When a (0001)-oriented surface of rhombohedral BaPb$_3$ (#166) (14.3 Å thick) is calculated with DFT (PBE), the density of states within about 0.2 eV of the Fermi energy is 0.435 states/eV per atom. When a (110)-oriented surface of orthorhombic TiVSi$_4$ (#22) (8.1 Å thick) is calculated with DFT (PBE), the density of states within about 0.2 eV of the Fermi energy is 0.641 states/eV per atom. When a (001)-oriented surface of orthorhombic PdSi (15.2 Å thick) is calculated with DFT (PBE), the density of states within about 0.2 eV of the Fermi energy is 0.371 states/eV per atom. We ran optB88-vdW on L11 NiCu (remark: doubtful) and found that its density of states within about 0.2 eV of the Fermi energy is 0.832 states/eV per atom. We ran DFT (PBEsol) on a (110)-oriented surface of Heusler MnNi$_2$Sb (4.2 Å thick) and found that its density of states within about 0.2 eV of the Fermi energy is 0.768 states/eV per atom, its degree of spin polarisation around E$_F$ is -18.12 % and its largest single-site spin moment (m$_{max}$) is 3.793 μ_B. When a (100)-oriented surface of tetragonal CaCO (#107) (5.4 Å thick) is calculated with PBE+D3, the density of states within about 0.2 eV of the Fermi energy is 0.696 states/eV per atom. When a (010)-oriented surface of orthorhombic PdAuSn$_8$ (#21) (11.6 Å thick) is calculated with DFT (PBEsol) (remark: doubtful), the density of states within about 0.2 eV of the Fermi energy is 0.451 states/eV per atom. We ran DFT (PBEsol) on a (110)-oriented film of MnCoPtNi (~8 Å thick, indexed on the ordered crystal's axes) and found that its density of states within about 0.2 eV of the Fermi energy is 1.123 states/eV per atom, its degree of spin polarisation around E$_F$ is -34.81 % and its largest single-site spin moment (m$_{max}$) is 3.573 μ_B.